DFT results

compound; symmetry; system; theory; remark; result; experiment
Fe₃Ni₈Pt; Pmmm, #47; -; r²SCAN; -; "DOS near E_F (about ±0.4 eV) 0.605 states/eV per atom; spin polarization ratio near the Fermi energy -50.89 %; maximum site-projected spin moment 3.251 μB"; -
OSn; -; 2D form, uniaxial ΔL/L_0 = +2% along the in-plane direction orthogonal to a shortest lattice vector; rSCAN; doubtful: it relaxed to a cell whose proportions differ from the given one's by over 8%; ionization potential (IP) 5.72 eV; -
GeHfO₄; Cmmm, #65; -; DFT-LDA; -; conduction-band effective mass 0.34 m_0; -
Al₂MgO₆Zr; Pmma, #51; Pmma site ordering, fraction of unlike pairs = 67%; MACE-MPA-0 (machine-learned potential); -; formation energy per atom -3.09 eV atom⁻¹; -
AsGa₂In₄P₅; Pm, #6; -; optB88-vdW; -; calculated minimum direct band gap 0.186 eV; -
AsGaInSb; Pm, #6; -; GGA-PBEsol; -; formation energy per atom -0.14 eV atom⁻¹; -
CN₃Nb₄; Fmm2, #42; -; GGA-PBEsol; -; "unit-cell parameter a 5.693 angstrom; cell length b 5.910 angstrom; unit cell dimension c 10.25 angstrom; D_calc 8.201 g/cc; average nearest-neighbor distance 2.212 angstrom"; -
HfS₂Se₂Ta; P3m1, #156; -; PBE+D3(BJ); -; "D_calc 7.543 g/cc; average nearest-neighbor distance 2.549 angstrom; unit-cell parameter a 3.462 angstrom; unit cell dimension c 12.33 angstrom; average nearest-neighbor distance at the 6-coordinate Hf site 2.590 angstrom"; -
Co₂InNi; Cmmm, #65; lattice fixed to that of Co₂PdNi; GGA-PBEsol; -; "DOS near E_F (about ±0.2 eV) 1.327 states/eV per atom; average Fermi velocity 2.155 10⁵ m/s; spin polarization ratio near the Fermi energy -66.26 %; maximum site-projected spin moment 1.158 μB"; -
NaCl-type SSc; -; -; LDA+SOC; without LO-TO splitting; highest phonon wavenumber at q = 0 (without LO–TO splitting) 338 1/cm; -
β-cristobalite O₂Si; I-42d, #122; (001) in-plane biaxial strain of +1%, no out-of-plane cell relaxation; BKS (force field); doubtful; "E_strain 3.728 meV per atom; average in-plane stress (σ_xx + σ_yy)/2 (tensile > 0) 3.478 GPa"; -
FeMnNi₂; P4/mmm, #123; -; GGA-PBE; doubtful; spin polarization ratio near the Fermi energy 9.78 %; -
AsNbO₄; Cmcm, #63; -; WC; -; calculated minimum direct band gap 1.393 eV; -
O₆Pb₂TiZr; Amm2, #38; +1.5% equibiaxial strain in (001); SevenNet-0 (machine-learned potential); -; average volume per atom 14.4 Å3/atom; -
N₂TaTi; Imm2, #44; -; GGA-PBE; -; formation energy per atom -1.25 eV atom⁻¹; -
As₂GeS₂Te₂; Cm, #8; at p = 2 GPa; PET-OMat-S (machine-learned potential); -; average volume per atom 25.4 Å3/atom; -
Al₂NiW; Fm-3m, #225; -; GGA-PBE; -; "DOS near E_F (about ±0.2 eV) 0.826 states/eV per atom; average Fermi velocity 3.904 10⁵ m/s; free-carrier plasma energy averaged over all directions 5.556 eV; direction-averaged resistivity scaling figure of merit (ρ_0λ) 7.382 10⁻¹⁶ Ω m²"; -
La2YLuO6; Pm; -; r²SCANh; -; calculated electronic band gap 5.25 eV; -
Ge₂MgO₆Zn; R3, #146; -0.8% uniaxial deformation along [11-20]; rigid-ion Morse (force field); -; average volume per atom 9.8 Å3/atom; -
CrN; I4/mmm, #139; -1% uniaxial deformation along [001]; GGA-PBEsol; -; magnetic moment 0.00 μB per atom; -
HfN₈Si₅; R-3m, #166; -; SevenNet-l3i5+D3(BJ) (machine-learned potential); -; "isotropic shear modulus μ (Hill approximation) 180.3 GPa; VRH Young's modulus 450.8 GPa; second-order elastic constant C11 549.6 GPa; second-order elastic constant C12 179.2 GPa; second-order elastic constant C13 166.4 GPa; second-order elastic constant C33 585.6 GPa"; -
NiO₃Sn; R3c, #161; -; SevenNet-l3i5 (machine-learned potential); -; "isotropic shear modulus μ (Hill approximation) 67.91 GPa; VRH Young's modulus 178.6 GPa; Poisson's ratio ν_H in the Hill approximation 0.315; polycrystalline longitudinal sound velocity 6.191 km s⁻¹; polycrystalline shear wave velocity 3.217 km s⁻¹; elastic Debye temperature θ_D 476.1 K"; -
BaO₂STi; P4/mmm, #123; at p = 7.5 GPa; PBEsol+U; -; calculated minimum direct band gap 1.156 eV; -
ordered Ge₀.₈Si₀.₂; Imma, #74; +3% equibiaxial strain in (001); GFN1-xTB (tight binding); -; "E_strain 13.70 meV per atom; average in-plane stress (σ_xx + σ_yy)/2 (tensile > 0) 2.942 GPa"; -
NbO₆Pb₂Zr; P4mm, #99; +1.2% equibiaxial strain in (001); r²SCAN+rVV10; -; DOS near E_F (about ±0.2 eV) 0.261 states/eV per atom; -
BrCl₂Li₃; P-6m2, #187; -; GGA-PBE; -; low-frequency dielectric constant 23.0; -
CoFe; Cmmm; -; GGA-PBEsol; -; magnetic moment 2.14 μB per atom; CoFe (Pm-3m): saturation moment per atom 2.4 μB (nearly complete atomic order)
ordered Sc₀.₇₅In₀.₂₅N; Cmmm, #65; -1.2% equibiaxial strain in (001); DFT-LDA; -; "directional harmonic mean hole mass ⟨1/m_h*⟩⁻¹ 0.376 m_0; E_strain 4.625 meV per atom; average in-plane stress (σ_xx + σ_yy)/2 (tensile > 0) -5.777 GPa"; -
Co₂NiSi₆; I4/mmm, #139; -; r²SCAN; -; "unit-cell parameter a 3.765 angstrom; unit cell dimension c 15.98 angstrom; D_calc 5.059 g/cc; average nearest-neighbor distance 2.293 angstrom"; -
BrCl₂CsPb perovskite; P4/mmm, #123; -1% equibiaxial strain in (100); DFT-LDA; -; conduction-band effective mass 0.16 m_0; -
hexagonal CrSi₂; -; -; B3LYP; -; calculated electronic band gap 1.63 eV; band gap 0.35 eV (C40, single crystal)
Mo₃ReS₈; Pmm2, #25; -3% equibiaxial strain in (010); r²SCAN; -; DOS near E_F (about ±0.4 eV) 0.211 states/eV per atom; -